Calculated properties

With r2SCAN, we obtain for Au3 In4 La2 Zn1 [#115] a g(E_F) of 0.45 per eV per atom.